trigonal Co-Pd-Ni compound CoPdNi$_4$ (P3m1); PET-OMat-S (machine-learned potential); bulk modulus: 195 GPa
rhombohedral Al$_7$P$_4$Sb$_3$ (R3); SevenNet-l3i5 (machine-learned potential); bulk modulus: 62 GPa